With rev-vdW-DF2, we obtain for CHCO adsorbed on the Ru (0001) facet a sum of net atomic Bader charges over the adsorbate of -0.84 e, a ΔWF on adsorption, 1.02 nm² per adsorbate of -0.04 eV and an ω_max of the adsorbate (harmonic) of 3013 cm^-1.
With rev-vdW-DF2, we obtain for CO2 adsorbed on Mo(110) precovered with 7.1 CO per nm² (1.12 nm² cell) a sum of net atomic Bader charges over the adsorbate of -1.23 e, an adsorbate-induced work function change of 0.08 eV and an ω_max of the adsorbate (harmonic) of 1279 cm^-1.
With r2SCAN+rVV10, we obtain for EtOH adsorbed on bare α-quartz SiO2(0001), closed by siloxane bridges (adsorbed without dissociation, 0.70/nm²) an adsorbate charge state from Bader charge analysis (net charge, electron gain negative) of 0.00 e and an adsorbate-induced shift of the vacuum level of 0.08 eV.
Calculations on PF2O adsorbed on the Rh (211) facet with rev-vdW-DF2 yield a sum of net atomic Bader charges over the adsorbate of -0.42 e, a ΔWF on adsorption, 1.07 nm² per adsorbate of 0.29 eV and an ω_max of the adsorbate (harmonic) of 812 cm^-1.
With rev-vdW-DF2, we obtain for BHOC(CH3)(CHC(CH3)(O)) adsorbed on the Ir(211) surface a sum of net atomic Bader charges over the adsorbate of 0.00 e, a ΔWF on adsorption, 1.09 nm² per adsorbate of -0.94 eV and an ω_max of the adsorbate (harmonic) of 3062 cm^-1.